Calculated properties

LaNi$_{4}$Si [Cmmm, orthorhombic], Zn in an interstitial position | DFT-r2SCAN (remark: with one Ni atom pushed out of its site, with the framework broken) | binding energy E$_{b}$ of one inserted Zn atom: -1.82 eV
Ca2Zr3O8 [C2/m], interstitial Zn | DFT-r2SCAN | binding energy E$_{b}$ of one inserted Zn atom: -3.09 eV | intercalation voltage for one added Zn atom: -1.55 V | change in cell volume induced by one extra zinc atom: 11.9 Å³ | change in total magnetic moment of the cell on adding one Zn atom: 0.00 μB
BaCu$_{10}$P$_{4}$ [C2/m, monoclinic], Zn in an interstitial position | DFT-r2SCAN (remark: with one Cu atom pushed out of its site, with the framework broken) | binding energy E$_{b}$ of one inserted Zn atom: -0.35 eV
Ti$_{4}$Ge$_{3}$Si [P2$_{1}$/m, monoclinic], Zn in an interstitial position | DFT-r2SCAN | binding energy E$_{b}$ of one inserted Zn atom: -3.07 eV | intercalation voltage for one added Zn atom: -1.54 V | change in cell volume induced by one extra zinc atom: 17.9 Å³ | change in total magnetic moment of the cell on adding one Zn atom: 0.00 μB
Zr$_{5}$CN$_{4}$ [R$\bar{3}$m, rhombohedral], Zn in an interstitial position | DFT-r2SCAN | binding energy E$_{b}$ of one inserted Zn atom: -7.09 eV | intercalation voltage for one added Zn atom: -3.54 V | change in cell volume induced by one extra zinc atom: 16.2 Å³ | change in total magnetic moment of the cell on adding one Zn atom: 0.00 μB
Pt3Ge2 [Pnma], interstitial Zn | DFT-r2SCAN (remark: with one Pt atom pushed out of its site, with the framework broken) | binding energy E$_{b}$ of one inserted Zn atom: -0.63 eV
HfZr$_{2}$N [Cmc2$_{1}$, orthorhombic], Zn in an interstitial position | DFT-r2SCAN | binding energy E$_{b}$ of one inserted Zn atom: -1.62 eV | intercalation voltage for one added Zn atom: -0.81 V | change in cell volume induced by one extra zinc atom: 19.0 Å³ | change in total magnetic moment of the cell on adding one Zn atom: 0.00 μB
ZrTi$_{5}$N$_{4}$ [C2/m, monoclinic], Zn in an interstitial position | DFT-r2SCAN | binding energy E$_{b}$ of one inserted Zn atom: -2.65 eV | intercalation voltage for one added Zn atom: -1.33 V | change in cell volume induced by one extra zinc atom: 15.0 Å³ | change in total magnetic moment of the cell on adding one Zn atom: 0.00 μB
Sr$_{5}$La$_{5}$CuNi$_{4}$O$_{20}$ [P1, triclinic], Zn in an interstitial position | DFT-r2SCAN | binding energy E$_{b}$ of one inserted Zn atom: -1.17 eV | intercalation voltage for one added Zn atom: -0.59 V | change in cell volume induced by one extra zinc atom: 21.5 Å³ | change in total magnetic moment of the cell on adding one Zn atom: 2 μB